First-principles data

optB88-vdW on rev-vdW-DF2 geometries gives an ordered monolayer of the carboxylic acid C7H6O2 (R-COOH → RCOO* + ½ H2, R = phenyl) on pristine Rh(111) (4.02 molecules/nm², 2 per cell) (remark: this kind of calculation missed its lab check; such changes were mostly too negative; noisy by about 0.05 eV) a work function difference (coated minus uncoated) of -1.62 eV.
rev-vdW-DF2 predicts that an ordered monolayer of the carboxylic acid C8H8O2 (R-COOH → RCOO* + ½ H2, R = benzyl) on pristine Ta(110) (3.72 molecules/nm², 2 per cell) (remark: this kind of calculation missed its lab check; such changes were mostly too negative; a carboxylate has bent over, and binds through its carbon too) has a work function difference (coated minus uncoated) of -1.13 eV.
r²SCAN+rVV10 on rev-vdW-DF2 geometries predicts that an ordered monolayer of the carboxylic acid C12H22O2 (R-COOH → RCOO* + ½ H2, R = undec-10-enyl) on bare Al(111) (4.15 molecules per nm², 2 per cell) (remark: this kind of calculation missed its lab check; such changes were mostly too negative; a thicker slab binds a little more weakly) has a work function difference (coated minus uncoated) of -1.41 eV.
BEEF-vdW on rev-vdW-DF2 geometries predicts that an ordered monolayer of the sulfonic acid C18H38O3S (R-SO3H → RSO3* + H*, R = octadecyl, H* on a surface anion) on bare α-Al2O3(1-102) (2.74 molecules per nm², 2 per cell) (remark: this kind of calculation missed its lab check; such changes were mostly too negative) has a ΔΦ (vacuum level shift, no band bending) of -0.75 eV.
r²SCAN+rVV10 on rev-vdW-DF2 geometries gives an ordered monolayer of the phosphonic acid C4H11O3P (R-PO(OH)2 → RPO3H* + ½ H2, R = butyl) on bare θ-TaN(0001), ending in Ta (3.36 molecules per nm², 1 per cell) (remark: this kind of calculation missed its lab check; such changes were mostly too negative; a packing that reacted further is lower, so the layer may not last) a work function difference (coated minus uncoated) of -3.11 eV.
optB88-vdW on rev-vdW-DF2 geometries predicts that an ordered monolayer of the phosphonic acid C12H11O3P (R-PO(OH)2 → RPO3H* + ½ H2, R = biphenyl-4-yl) on pristine Cu(100) (3.94 molecules/nm², 2 per cell) (remark: this kind of calculation missed its lab check; such changes were mostly too negative; noisy by about 0.05 eV) has a work function difference (coated minus uncoated) of -1.33 eV.
rev-vdW-DF2 gives an ordered monolayer of the aminosilane C8H21NSi (O-H* + R-SiMe2(NMe2) → O-SiMe2R* + HNMe2, R = butyl) on hydroxylated wurtzite ZnO(0001), with 5.6 bridging OH per nm² (2.77 molecules per nm², 1 per cell) (remark: this kind of calculation missed its lab check; the polar slab has an unscreened field; such changes were mostly too negative) a ΔΦ (vacuum level shift, no band bending) of 0.79 eV.
BEEF-vdW on rev-vdW-DF2 geometries gives an ordered monolayer of the thiol C12H26S (R-SH → RS* + H*, R = dodecyl, H* on a surface anion) on bare tetragonal SrTiO3(001), SrO-ended (4.95 molecules/nm², 3 per cell) (remark: this kind of calculation missed its lab check; such changes were mostly too negative; protons moved, so the layer isn't quite the equation's product) a ΔΦ (vacuum level shift, no band bending) of 2.04 eV.
optB88-vdW on rev-vdW-DF2 geometries gives an ordered monolayer of the carboxylic acid C3H6O2 (R-COOH → RCOO* + ½ H2, R = ethyl) on pristine Pt(111) (3.75 molecules/nm², 1 per cell) (remark: this kind of calculation missed its lab check; such changes were mostly too negative; noisy by about 0.05 eV) a work function difference (coated minus uncoated) of -1.87 eV.
optB88-vdW on rev-vdW-DF2 geometries gives an ordered monolayer of the sulfonic acid C12H26O3S (R-SO3H → RSO3* + H*, R = dodecyl, H* on a surface anion) on bare SnO₂(110) in the rutile structure (3.11 molecules/nm², 2 per cell) (remark: this kind of calculation missed its lab check; sensitive to the slab's thickness; such changes were mostly too negative) a ΔΦ (vacuum level shift, no band bending) of -1.49 eV.
optB88-vdW on rev-vdW-DF2 geometries predicts that an ordered monolayer of the thiol C11H24OS (R-SH → RS* + ½ H2, R = 11-hydroxyundecyl) on unfunctionalized RuAl(110) (5.32 molecules/nm², 2 per cell) (remark: this kind of calculation missed its lab check; r2SCAN+rVV10's magnetism here may be an artefact; such changes were mostly too negative; noisy by about 0.05 eV) has a work function difference (coated minus uncoated) of -0.09 eV.
r²SCAN+rVV10 on rev-vdW-DF2 geometries predicts that an ordered monolayer of the carboxylic acid C13H26O2 (R-COOH → RCOO* + H*, R = dodecyl, H* on a surface anion) on bare TiO₂(110) in the rutile structure (5.23 molecules/nm², 2 per cell) (remark: this kind of calculation missed its lab check; sensitive to the slab's thickness; such changes were mostly too negative; not every molecule is bonded to the surface; protons moved, so the layer isn't quite the equation's product) has a ΔΦ (vacuum level shift, no band bending) of -2.01 eV.
optB88-vdW on rev-vdW-DF2 geometries predicts that an ordered monolayer of the amine C18H39N (R-NH2 → RNH2*, R = octadecyl) on pristine Ir(111) (3.93 molecules/nm², 1 per cell) (remark: this kind of calculation missed its lab check; such changes were mostly too negative; noisy by about 0.05 eV) has a work function difference (coated minus uncoated) of -3.10 eV.
optB88-vdW on rev-vdW-DF2 geometries predicts that an ordered monolayer of the alkyne C8H6 (Ge-H* + R-C≡CH → Ge-CH=CHR*, R = phenyl) on Ge(111), with one H on each top Ge atom (4.81 molecules per nm², 2 per cell) (remark: this kind of calculation missed its lab check; such changes were mostly too negative) has a ΔΦ (vacuum level shift, no band bending) of -1.01 eV.
optB88-vdW on rev-vdW-DF2 geometries predicts that an ordered monolayer of the amine C4H11N (R-NH2 → RNH2*, R = butyl) on unfunctionalized TiC(100) (5.36 molecules/nm², 1 per cell) (remark: this kind of calculation missed its lab check; such changes were mostly too negative; noisy by about 0.05 eV) has a work function difference (coated minus uncoated) of -2.56 eV.
rev-vdW-DF2 gives an ordered monolayer of the carboxylic acid C19H38O2 (R-COOH → RCOO* + ½ H2, R = octadecyl) on bare CoSi2(111), ending in a Si-Co-Si trilayer (4.1 molecules per nm², 2 per cell) (remark: this kind of calculation missed its lab check; such changes were mostly too negative) a work function difference (coated minus uncoated) of -2.49 eV.
optB88-vdW on rev-vdW-DF2 geometries predicts that an ordered monolayer of the phosphonic acid C6H2F5O3P (R-PO(OH)2 → RPO3H* + ½ H2, R = pentafluorophenyl) on unfunctionalized TiN(100) (2.8 molecules/nm², 1 per cell) (remark: this kind of calculation missed its lab check; such changes were mostly too negative; noisy by about 0.05 eV) has a work function difference (coated minus uncoated) of 1.00 eV.
r²SCAN+rVV10 on rev-vdW-DF2 geometries gives an ordered monolayer of the phosphonic acid C7H9O3P (R-PO(OH)2 → RPO3H* + ½ H2, R = benzyl) on pristine Ag(111) (3.97 molecules/nm², 2 per cell) (remark: this kind of calculation missed its lab check; such changes were mostly too negative) a work function difference (coated minus uncoated) of -0.43 eV.
BEEF-vdW on rev-vdW-DF2 geometries predicts that an ordered monolayer of the carboxylic acid C19H38O2 (R-COOH → RCOO* + ½ H2, R = octadecyl) on unfunctionalized NiAl(110) (3.46 molecules/nm², 2 per cell) (remark: this kind of calculation missed its lab check; such changes were mostly too negative) has a work function difference (coated minus uncoated) of -1.51 eV.
rev-vdW-DF2 gives an ordered monolayer of the thiol C6H6S (R-SH → RS* + ½ H2, R = phenyl) on pristine Pd(111) (3.81 molecules/nm², 2 per cell) (remark: this kind of calculation missed its lab check; r2SCAN+rVV10's magnetism here may be an artefact; such changes were mostly too negative) a work function difference (coated minus uncoated) of -1.65 eV.